First-principles data

At the PBEsol level, orthorhombic Pd-Al compound PdAl [Pnma] (remark: doubtful: it relaxed to a cell whose proportions differ from the given one's by over 8%) shows a density of states within about 0.4 eV of the Fermi level of 0.311 states/eV per atom.